Calculated properties

With r²SCAN+rVV10, we obtain for wurtzite Al0.75Sc0.25N with Zn on 2.08% of the cation sites and Zr on 2.08% of the cation sites (stress-free, one quasi-random Al34Sc12ZrZnN48 cell) an effective CN of Al of 4.0, a mean Al bond length of 1.901 Å, an effective CN of Sc of 4.0, a mean Sc bond length of 2.076 Å, an effective CN of Zn of 4.0 and a mean Zn bond length of 2.035 Å. Calculations on wurtzite AlN with Y on 33.3% of the cation sites ((0001) film at -3% biaxial strain, one quasi-random Al32Y16N48 cell) with r²SCAN+rVV10 yield an effective CN of Al of 3.9, a mean Al bond length of 1.902 Å, an effective CN of Y of 4.0, a mean Y bond length of 2.208 Å, an effective CN of N of 3.4 and a mean N bond length of 1.945 Å. Calculations on hafnium-doped wurtzite Al0.75Sc0.25N (6.25% of the cation sites) with 2.08% compensating cation vacancies (stress-free, one quasi-random Al32Sc12Hf3N48 cell) with r²SCAN+rVV10 yield an effective CN of Al of 4.0, a mean Al bond length of 1.901 Å, an effective CN of Sc of 4.0, a mean Sc bond length of 2.085 Å, an effective CN of Hf of 4.5 and a mean Hf bond length of 2.086 Å. Calculations on layered hexagonal (held flat) Al0.67Sc0.33N with Mg on 2.08% of the cation sites and O on 2.08% of the anion sites (stress-free, one quasi-random Al31Sc16MgN47O cell) with r²SCAN+rVV10 yield an effective CN of Al of 4.6, a mean Al bond length of 1.975 Å, an effective CN of Sc of 4.9, a mean Sc bond length of 2.108 Å, an effective CN of Mg of 4.7 and a mean Mg bond length of 2.101 Å. With r²SCAN+rVV10, we obtain for wurtzite-structure AlN containing 12.5 at.% calcium and 12.5 at.% silicon relative to total cations (stress-free, one quasi-random Al36Ca6Si6N48 cell) an effective CN of Al of 3.8, a mean Al bond length of 1.892 Å, an effective CN of Si of 3.9, a mean Si bond length of 1.780 Å, an effective CN of Ca of 4.0 and a mean Ca bond length of 2.237 Å. Calculations on Zn/Ta co-substituted AlN in the layered hexagonal phase, kept flat, with cation-site fractions of 33.3% and 16.7%, respectively (stress-free, one quasi-random Al24Zn16Ta8N48 cell) with r²SCAN+rVV10 yield an effective CN of Al of 4.3, a mean Al bond length of 1.943 Å, an effective CN of Ta of 4.5, a mean Ta bond length of 2.003 Å, an effective CN of Zn of 4.2 and a mean Zn bond length of 2.057 Å. Calculations on wurtzite-structure Al0.75Sc0.25N containing 8.33 at.% calcium and 8.33 at.% titanium relative to total cations (stress-free, one quasi-random Al28Sc12Ti4Ca4N48 cell) with r²SCAN+rVV10 yield an effective CN of Al of 3.9, a mean Al bond length of 1.905 Å, an effective CN of Ti of 3.9, a mean Ti bond length of 1.930 Å, an effective CN of Sc of 4.0 and a mean Sc bond length of 2.092 Å. Calculations on wurtzite-structure AlN containing 8.33 at.% gallium and 8.33 at.% gadolinium relative to total cations (stress-free, one quasi-random Al40Ga4Gd4N48 cell) with r²SCAN+rVV10 yield an effective CN of Al of 4.0, a mean Al bond length of 1.900 Å, an effective CN of Ga of 4.0, a mean Ga bond length of 1.963 Å, an effective CN of Gd of 4.0 and a mean Gd bond length of 2.207 Å. With r²SCAN+rVV10, we obtain for Al-doped polar orthorhombic HfO2 (Pca2₁) with Al on 6.25% of cation sites and charge-compensating vacancies on 1.56% of O sites ((001) film at -2% biaxial strain, one quasi-random Hf30Al2O63 cell) an effective CN of Al of 5.3, a mean Al bond length of 1.913 Å, an effective CN of Hf of 6.7, a mean Hf bond length of 2.111 Å, an effective CN of O of 3.4 and a mean O bond length of 2.095 Å. Calculations on nonpolar orthorhombic Pbcn HfO2 co-doped with 6.25 cat.% Al and 3.12 cat.% Si and charge-compensated by vacancies on 1.56% of the oxygen sites (stress-free, one quasi-random Hf29Al2SiO63 cell) with r²SCAN+rVV10 yield an effective CN of Al of 5.4, a mean Al bond length of 1.898 Å, an effective CN of Hf of 5.7, a mean Hf bond length of 2.077 Å, an effective CN of Si of 5.8 and a mean Si bond length of 1.819 Å. With r²SCAN+rVV10, we obtain for Zn/Si co-doped rocksalt AlN with 4.17% Zn and 4.17% Si on the cation sites (stress-free, one quasi-random Al44Zn2Si2N48 cell) an effective CN of Al of 6.0, a mean Al bond length of 2.018 Å, an effective CN of Si of 6.0, a mean Si bond length of 1.938 Å, an effective CN of Zn of 6.0 and a mean Zn bond length of 2.115 Å. Calculations on the monoclinic P21/c phase of ZrO2 with 3.12% of the O atoms removed for charge compensation and 12.5% of the cations replaced by Al, layer by layer, in adjacent cation planes normal to the b axis of the ferroelectric phase (stress-free, Zr28Al4O62 cell) with r²SCAN+rVV10 (remark: the monoclinic phase is strongly distorted) yield an effective CN of Al of 4.5, a mean Al bond length of 1.844 Å, an effective CN of Zr of 6.4, a mean Zr bond length of 2.129 Å, an effective CN of O of 3.1 and a mean O bond length of 2.084 Å. With r²SCAN+rVV10, we obtain for Sc-substituted AlN in the layered hexagonal phase, kept flat, with Sc at 16.7% cation-site occupancy (clamped to the wurtzite phase's (0001) plane at +2% biaxial strain, one quasi-random Al40Sc8N48 cell) an effective CN of Al of 4.0, a mean Al bond length of 1.891 Å, an effective CN of Sc of 4.6, a mean Sc bond length of 2.055 Å, an effective CN of N of 4.0 and a mean N bond length of 1.912 Å. Calculations on monoclinic HfO2 (P21/c) alloyed with Al and Nb at 6.25% and 6.25% of the metal sites, respectively (stress-free, one quasi-random Hf28Al2Nb2O64 cell) with r²SCAN+rVV10 yield an effective CN of Al of 5.4, a mean Al bond length of 1.946 Å, an effective CN of Hf of 6.6, a mean Hf bond length of 2.119 Å, an effective CN of Nb of 6.5 and a mean Nb bond length of 2.037 Å. Calculations on rock salt AlN with B on 20.8% of the cation sites (stress-free, one quasi-random Al38B10N48 cell) with r²SCAN+rVV10 yield an effective CN of Al of 5.4, a mean Al bond length of 1.996 Å, an effective CN of B of 3.0, a mean B bond length of 1.495 Å, an effective CN of N of 3.4 and a mean N bond length of 1.755 Å. With r²SCAN+rVV10, we obtain for polar orthorhombic ZrO2 whose cation sites are 6.25% Al and 6.25% Y, with 3.12% of the O sites vacant to compensate (stress-free, one quasi-random Zr28Al2Y2O62 cell) (remark: a more distorted form of the stress-free polar phase is lower) an effective CN of Al of 5.3, a mean Al bond length of 1.918 Å, an effective CN of Zr of 6.4, a mean Zr bond length of 2.133 Å, an effective CN of Y of 6.2 and a mean Y bond length of 2.251 Å. With r²SCAN+rVV10, we obtain for wurtzite-structure AlN containing 25 at.% magnesium and 25 at.% tin relative to total cations (stress-free, one quasi-random Al24Mg12Sn12N48 cell) an effective CN of Al of 3.9, a mean Al bond length of 1.905 Å, an effective CN of Mg of 3.9, a mean Mg bond length of 2.062 Å, an effective CN of Sn of 3.9 and a mean Sn bond length of 2.054 Å. Calculations on wurtzite AlN doped with 4.17% In on the cation sites (stress-free, one quasi-random Al46In2N48 cell) with r²SCAN+rVV10 yield an effective CN of Al of 4.0, a mean Al bond length of 1.892 Å, an effective CN of In of 4.0, a mean In bond length of 2.102 Å, an effective CN of N of 3.9 and a mean N bond length of 1.896 Å. Calculations on polar orthorhombic (Pca21) Hf0.5Zr0.5O2 with Al on 6.25% of the cation sites, Ce on 3.12% of the cation sites and compensating vacancies on 1.56% of the O sites (stress-free, one quasi-random Zr15Hf14Al2CeO63 cell) with r²SCAN+rVV10 yield an effective CN of Al of 5.7, a mean Al bond length of 1.957 Å, an effective CN of Hf of 6.5, a mean Hf bond length of 2.120 Å, an effective CN of Zr of 6.6 and a mean Zr bond length of 2.140 Å. With r²SCAN+rVV10, we obtain for tetragonal (P42/nmc) Hf0.5Zr0.5O2 with Al on 6.25% of the cation sites and compensating vacancies on 1.56% of the O sites (clamped to the polar phase's (111) plane at +2% biaxial strain, in its own lowest orientation, one quasi-random Hf15Zr15Al2O63 cell) (remark: the tetragonal cell is distorted, and is tetragonal only on average) an effective CN of Al of 4.3, a mean Al bond length of 1.845 Å, an effective CN of Hf of 6.0, a mean Hf bond length of 2.101 Å, an effective CN of Zr of 6.7 and a mean Zr bond length of 2.157 Å. Calculations on wurtzite AlN with Ga on 33.3% of the cation sites (stress-free, one quasi-random Al32Ga16N48 cell) with r²SCAN+rVV10 yield an effective CN of Al of 4.0, a mean Al bond length of 1.891 Å, an effective CN of Ga of 4.0, a mean Ga bond length of 1.942 Å, an effective CN of N of 4.0 and a mean N bond length of 1.906 Å. Calculations on NaCl-type Al0.75Sc0.25N with In substituting 8.33% of the cations (stress-free, one quasi-random Al32Sc12In4N48 cell) with r²SCAN+rVV10 yield an effective CN of Al of 5.8, a mean Al bond length of 2.069 Å, an effective CN of Sc of 5.9, a mean Sc bond length of 2.168 Å, an effective CN of In of 5.9 and a mean In bond length of 2.207 Å. Calculations on Ca/Ti co-substituted AlN in the layered hexagonal phase, kept flat, with cation-site fractions of 8.33% and 8.33%, respectively (stress-free, one quasi-random Al40Ca4Ti4N48 cell) with r²SCAN+rVV10 yield an effective CN of Al of 4.5, a mean Al bond length of 1.959 Å, an effective CN of Ca of 5.0, a mean Ca bond length of 2.208 Å, an effective CN of Ti of 4.8 and a mean Ti bond length of 1.991 Å. Calculations on germanium-doped wurtzite Al0.67Sc0.33N (12.5% of the cation sites) with 4.17% compensating cation vacancies (stress-free, one quasi-random Al24Sc16Ge6N48 cell) with r²SCAN+rVV10 yield an effective CN of Al of 3.9, a mean Al bond length of 1.903 Å, an effective CN of Sc of 4.0, a mean Sc bond length of 2.079 Å, an effective CN of Ge of 3.9 and a mean Ge bond length of 1.876 Å. Calculations on wurtzite-structure AlN containing 8.33 at.% zinc and 8.33 at.% zirconium relative to total cations ((0001) film at -1% biaxial strain, one quasi-random Al40Zn4Zr4N48 cell) with r²SCAN+rVV10 yield an effective CN of Al of 4.0, a mean Al bond length of 1.886 Å, an effective CN of Zn of 3.9, a mean Zn bond length of 2.025 Å, an effective CN of Zr of 4.0 and a mean Zr bond length of 2.047 Å. With r²SCAN+rVV10, we obtain for wurtzite Al0.67Sc0.33N with Y on 16.7% of the cation sites (stress-free, one quasi-random Al24Sc16Y8N48 cell) an effective CN of Al of 3.9, a mean Al bond length of 1.920 Å, an effective CN of Sc of 4.0, a mean Sc bond length of 2.102 Å, an effective CN of Y of 4.1 and a mean Y bond length of 2.234 Å. With r²SCAN+rVV10, we obtain for zinc blende AlN with Sc on 20.8% of the cation sites (stress-free, one quasi-random Al38Sc10N48 cell) an effective CN of Al of 4.0, a mean Al bond length of 1.904 Å, an effective CN of Sc of 4.0, a mean Sc bond length of 2.062 Å, an effective CN of N of 3.9 and a mean N bond length of 1.926 Å. Calculations on wurtzite-structure Al0.67Sc0.33N containing 8.33 at.% calcium and 8.33 at.% silicon relative to total cations (stress-free, one quasi-random Al24Sc16Si4Ca4N48 cell) with r²SCAN+rVV10 yield an effective CN of Al of 3.9, a mean Al bond length of 1.908 Å, an effective CN of Sc of 3.9, a mean Sc bond length of 2.079 Å, an effective CN of Si of 3.8 and a mean Si bond length of 1.788 Å. Calculations on wurtzite Al0.75Sc0.25N doped with 16.7% Ga on the cation sites ((0001) film at -2% biaxial strain, one quasi-random Al28Sc12Ga8N48 cell) with r²SCAN+rVV10 yield an effective CN of Al of 4.0, a mean Al bond length of 1.885 Å, an effective CN of Ga of 4.0, a mean Ga bond length of 1.942 Å, an effective CN of Sc of 4.0 and a mean Sc bond length of 2.055 Å. With r²SCAN+rVV10, we obtain for wurtzite AlN with Lu on 8.33% of the cation sites ((0001) film at -3% biaxial strain, one quasi-random Al44Lu4N48 cell) an effective CN of Al of 4.0, a mean Al bond length of 1.871 Å, an effective CN of Lu of 4.0, a mean Lu bond length of 2.105 Å, an effective CN of N of 3.9 and a mean N bond length of 1.878 Å. Calculations on wurtzite AlN doped with 33.3% Sc on the cation sites ((0001) film at +1% biaxial strain, one quasi-random Al32Sc16N48 cell) with r²SCAN+rVV10 yield an effective CN of Al of 4.0, a mean Al bond length of 1.913 Å, an effective CN of Sc of 4.0, a mean Sc bond length of 2.084 Å, an effective CN of N of 3.8 and a mean N bond length of 1.953 Å. With r²SCAN+rVV10, we obtain for ZrO2 in the tetragonal P42/nmc structure with Al replacing 12.5% of the cations and F replacing 6.25% of the anions (stress-free, one quasi-random Zr28Al4O60F4 cell) an effective CN of Al of 4.8, a mean Al bond length of 1.857 Å, an effective CN of Zr of 6.4, a mean Zr bond length of 2.135 Å, an effective CN of O of 3.0 and a mean O bond length of 2.088 Å.